First-principles data

Compound  Space group  Method  ΔE_f [eV atom⁻¹]
La3 Pd1 Ru2  P4/mmm  r2SCAN  -0.34
Hf3 Mg2 Sc2  Cmmm  r2SCAN  0.06
F8 Li1 Lu2 Na1  Cmcm  r2SCAN  -3.97
Ag1 Te3 Tl1  C2/c  r2SCAN+rVV10  -0.10
Cl1 La2 N1  R-3m  r2SCAN  -1.85
Cs2MgBr4  P21/m  r2SCAN+rVV10  -1.92
Au2 In1 Ni2  Imma  r2SCAN  -0.05
Co1 Ge1 Nb1  Pnma  r2SCAN  -0.42
Pt1 Sn2 Sr3  Pnma  r2SCAN  -0.80
Rb2CeNpS6  Fm-3m  r2SCAN+rVV10  -1.56
La1 Na3 Np2 Se6  C2/m  r2SCAN+rVV10  -1.83
As5 La8 S3  R-3m  r2SCAN+rVV10  -2.10